hexagonal zinc tungsten nitride ZnWN2 [P6_3/mmc] was studied in r²SCAN+SOC, where its directionally averaged hole effective mass (harmonic mean) equals 0.647 m_e.
Within r2SCAN, monoclinic Y4N2SSe2 [C2/m] is found to have a directionally averaged hole effective mass (harmonic mean) of 0.843 m_e and a median photon energy of the optical transitions of 5.911 eV.
Within r2SCAN, rhombohedral strontium calcium bismuth oxide SrCaBi2O6 [R3] (remark: doubtful: this method may have relaxed the cell to another structure than the given one) is found to have a directionally averaged hole effective mass (harmonic mean) of 1.193 m_e, a G_VRH of 47.41 GPa, a VRH Young's modulus of 124.7 GPa and a highest Gamma-point phonon wavenumber of the calculated cell of 531.0 1/cm.
rhombohedral strontium palladium fluoride SrPdF6 [R-3m] was studied in r²SCAN+rVV10 (remark: doubtful), where its directionally averaged hole effective mass (harmonic mean) equals 4.397 m_e.
SrCaGeO4 [Cmcm] was studied in TASK (remark: doubtful), where its directionally averaged hole effective mass (harmonic mean) equals 1.537 m_e.
Al4Se5S [Cm] was studied in r²SCAN+D3(BJ), where its directionally averaged hole effective mass (harmonic mean) equals 0.726 m_e, its G_VRH equals 22.08 GPa, its VRH Young's modulus equals 55.76 GPa, its ΔH_mix relative to Al2S3 (Cmc21) and Al2Se3 (Cmc21) equals 9.101 meV atom⁻¹ and its Poisson's ratio (Voigt–Reuss–Hill average) equals 0.262.
monoclinic beryllium cadmium zinc telluride BeCd2ZnTe4 [Cm] was studied in HSE06, where its directionally averaged hole effective mass (harmonic mean) equals 0.306 m_e.
Within r2SCAN, monoclinic rubidium silver sulfide RbAgS3 [C2/c] is found to have a directionally averaged hole effective mass (harmonic mean) of 1.686 m_e.
Within PBEsol+D3(BJ), Ba4SeSTe2 [Pmm2] is found to have a directionally averaged hole effective mass (harmonic mean) of 0.424 m_e.
cubic In2Si2O7 [Fd-3m] was studied in r2SCAN, where its directionally averaged hole effective mass (harmonic mean) equals 1.632 m_e, its G_VRH equals 109.7 GPa, its VRH Young's modulus equals 288.9 GPa, its stiffness matrix element C11 equals 466.6 GPa, its stiffness matrix element C12 equals 160.2 GPa and its stiffness matrix element C44 equals 87.56 GPa.
monoclinic Ag2In2Se3S [Pc] was studied in WC (remark: doubtful: the gap is so narrow that the bands may be inverted), where its directionally averaged hole effective mass (harmonic mean) equals 0.131 m_e.
Within PBEsol, orthorhombic Al2AsSb [Pmc2_1] is found to have a directionally averaged hole effective mass (harmonic mean) of 0.242 m_e, a G_VRH of 32.16 GPa, a VRH Young's modulus of 82.24 GPa, a Poisson's ratio (Voigt–Reuss–Hill average) of 0.279 and a Vickers hardness predicted by an empirical model of 4.856 GPa.
cubic sodium calcium phosphide NaCaP [F-43m] was studied in PBEsol (remark: doubtful), where its directionally averaged hole effective mass (harmonic mean) equals 3.344 m_e.
Cd5Se3Te2 [Imm2] was studied in TPSS, where its directionally averaged hole effective mass (harmonic mean) equals 0.188 m_e.
InS [R-3m] was studied in r²SCAN+D3(BJ)-ATM+SOC, where its directionally averaged hole effective mass (harmonic mean) equals 0.345 m_e.
Li3Ba2TaN4 [C2/c] was studied in r2SCAN, where its directionally averaged hole effective mass (harmonic mean) equals 1.782 m_e.
Al3GaTeSeS2 [Cm] was studied in r²SCAN+D3(BJ) (remark: doubtful), where its directionally averaged hole effective mass (harmonic mean) equals 0.305 m_e.
Within rVV10, a 2D sheet of rhombohedral Li2TeI6 [R-3] (2L) is found to have a directionally averaged hole effective mass (harmonic mean) of 0.644 m_e.
Within r²SCAN+D3(BJ)-ATM, monoclinic Sc4GeO8 [C2/m] (remark: doubtful) is found to have a directionally averaged hole effective mass (harmonic mean) of 6.582 m_e.
A sheet of In2Ga2SSe3 [Pm] (1 layer) was studied in PBEsol+D3(BJ) (remark: doubtful), where its directionally averaged hole effective mass (harmonic mean) equals 3.228 m_e.
Within r2SCAN, trigonal cesium potassium iodide Cs2KI3 [P-3m1] is found to have a directionally averaged hole effective mass (harmonic mean) of 1.519 m_e.
Within r2SCAN, monoclinic CdZn4Se2Te3 [Cm] is found to have a directionally averaged hole effective mass (harmonic mean) of 0.249 m_e.
Within LDA+SOC, rhombohedral beryllium mercury sulfide BeHgS2 [R3m] is found to have a directionally averaged hole effective mass (harmonic mean) of 0.387 m_e.
A 2D sheet of orthorhombic indium sulfide In2S3 [Cmc2_1] (2L) was studied in rVV10, where its directionally averaged hole effective mass (harmonic mean) equals 1.715 m_e.